| Formula | Case | Theory | Remark | Log10 of the rate constant of desorption of the gaseous product in s⁻¹ (250 °C) | Log10 of the reaction probability per collision (250 °C) |
|---|---|---|---|---|---|
| methylated amorphous SiO2 with 2.8 Si-CH3/nm² and 1.4 OH/nm² (model of SiOCH) | reaction O-H* + Ru(EtCp)2 → O-Ru(EtCp)* + EtCpH (Ru(EtCp)2 = bis(ethylcyclopentadienyl)ruthenium) at a full inhibitor layer of acetic acid (bound by AcOH + OH* → C2H3O2* + H2O; 0.7 per nm²), 1.45 nm² slab cell, gas phase at 10 Pa | transition-state theory on r²SCAN+rVV10 | not checked against measurements; one patch of a glass that a learned potential made; the slab may have a lower form; with estimated vibrations | 5.4 | -23.6 |